rev-vdW-DF2//r2SCAN+rVV10 gives the reaction MoCl5 → MoCl4* + Cl* at a full inhibitor layer of imidazole (bound by imidazole → C3H3N2* + ½ H2; 6.1 per nm²) on pristine W(110) (slab cell with a surface area of 1.48 nm²) (remark: not checked against measurements; the adsorbed precursor is ionized, so this holds only at about one per cell; the inhibitors move aside, over an unknown barrier) an activation barrier (from the adsorbed state) of 1.65 eV.

r2SCAN+rVV10 predicts that the reaction [C5H7O2]* + RuCpEt(CO)2 → [C5H7O2]Ru(C5H5)Et(CO)* + CO (RuCpEt(CO)2 = dicarbonyl(cyclopentadienyl)(ethyl)ruthenium) at a full inhibitor layer of acetylacetone (enol) (bound by Hacac → C5H7O2* + ½ H2; 3.4 per nm²), less one molecule per cell, on clean TiN (100) facet (slab cell with a surface area of 1.78 nm²) (remark: not checked against measurements; from a constrained structure, not a true saddle; its electronic state is in doubt; other bonds change too) has an activation barrier (from the adsorbed state) of 3.30 eV.